DFT results

Calculations on Co substituting for Zn in zincite (zinc oxide) (charge 0, spin 3/2, about C3v symmetry, nucleus: Zn with 4 O at 1.97 to 1.98 Å, 3.21 Å from the atom with the most spin, mean of 3 alike) with DD-PBE0 on HSE06 geometries (remark: the isotropic part lacks core polarization) yield an isotropic ⁶⁷Zn hyperfine coupling a of 0.39 MHz and an axial ⁶⁷Zn hyperfine coupling b (A∥ = a + 2b) of 0.15 MHz.
With r2SCAN on HSE06 geometries, we obtain for a complex of a C interstitial and a substitutional Zn atom in diamond cubic silicon (charge -1, spin 1/2, about C2v symmetry, nucleus: Zn with 1 C at 1.94 Å and 2 Si at 2.29 Å, part of the defect, 1.94 Å from the atom with the most spin) (remark: a lower, rearranged state exists; the isotropic part lacks core polarization) an isotropic ⁶⁷Zn hyperfine coupling a of -19.3 MHz and an axial ⁶⁷Zn hyperfine coupling b (A∥ = a + 2b) of -2.16 MHz.
With PBEsol on HSE06 geometries, we obtain for F on O's site next to N on O's site in InGaZnO4 [P2/m] (Ga and Zn ordered in rows, charge +1, spin 1/2, on the O site with 2 Ga and 2 Zn at a mean 2.03 Å and the O site with 3 In and 1 Zn at a mean 2.12 Å, about Cs symmetry, nucleus: Zn with 4 O at 1.94 to 2.02 Å, 2.57 Å from the atom with the most spin) (remark: the isotropic part lacks core polarization) an isotropic ⁶⁷Zn hyperfine coupling a of -11.4 MHz and an axial ⁶⁷Zn hyperfine coupling b (A∥ = a + 2b) of 2.89 MHz.